Computed values

Within vdW-DF-cx, Sr₄Li₃AgTe₄F₄ (I4̄2m) (remark: doubtful: it includes the strain energy of another functional's geometry) is found to have an energy of mixing ΔE_mix (reference states: SrLiTeF and SrAgTeF, both in space group P4/nmm) of -3.472 meV/atom.
Sr₂LiAgTe₂F₂ (P4̄m2) was studied in LDA (remark: doubtful: it includes the strain energy of another functional's geometry), where its energy of mixing ΔE_mix (reference states: SrLiTeF and SrAgTeF, both in space group P4/nmm) equals -11.37 meV/atom.